NbW3Ni4Ge4 in Pm / PBEsol / average DOS within approximately ±0.4 eV of the Fermi level: 0.480 states/eV per atom
Cd5HgS4Se2 in P3m1 / LDA / computed HOMO-LUMO gap: 0.130 eV
BaMgZn2Ga2 in P-3m1, Li(Zn) center, 1 in every 18 substituted / r2SCAN / substitution energy: 0.1 eV
MoRu in C2, (100) face, d_slab = 7.0 Å / PBEsol / surface energy per unit area: 3.1 J m⁻²